1. Si(100)-(2×1), with one H on each dimer atom, etch step (*Si)2(*SiH)CH + HCl(g) → (*Si)(*SiH)CH2 + *SiCl (HCl breaking the C-Si back bond; C in place of the reacting Si atom), 1.18 nm² cell: transition-state theory on HSE06-D3(BJ)//r2SCAN+rVV10 (remark: r2SCAN+rVV10 missed its lab check on barriers) log10 of the rate of crossing the barrier in s⁻¹ (from the gas at 1 Torr, per free site, 25 °C) -15.0, log10 of the rate of crossing the barrier in s⁻¹ (from the gas at 1 Torr, per free site, 250 °C) -7.3, log10 of the rate of crossing the barrier in s⁻¹ (from the gas at 1 Torr, per free site, 600 °C) -3.1, log10 of the rate constant of crossing the barrier in s⁻¹ (from the adsorbed state, 25 °C) -9.8, log10 of the rate constant of crossing the barrier in s⁻¹ (from the adsorbed state, 250 °C) -0.4, log10 of the rate constant of crossing the barrier in s⁻¹ (from the adsorbed state, 600 °C) 4.5
2. amorphous SiO2 with 1.4 free OH per nm², ligand transfer O* + TiF4 → O-TiF3* + F*, which hands F to a top Si atom (originally bonded to 4 O), 1.45 nm² cell: transition-state theory on r2SCAN+rVV10 (remark: not checked against measurements; a higher saddle may lie on the way; one patch of a glass that a learned potential made; the barrier may be largely the molecule's release from another site; the site is in a strained three-membered ring; the surface is metastable, as it has a lower form) log10 of the rate of crossing the barrier in s⁻¹ (from the gas at 1 Torr, per free site, 150 °C) 3.6, log10 of the rate of crossing the barrier in s⁻¹ (from the gas at 1 Torr, per free site, 250 °C) 3.0, log10 of the rate of crossing the barrier in s⁻¹ (from the gas at 1 Torr, per free site, 350 °C) 2.6, log10 of the rate constant of crossing the barrier in s⁻¹ (from the adsorbed state, 150 °C) 3.9, log10 of the rate constant of crossing the barrier in s⁻¹ (from the adsorbed state, 250 °C) 5.4, log10 of the rate constant of crossing the barrier in s⁻¹ (from the adsorbed state, 350 °C) 6.4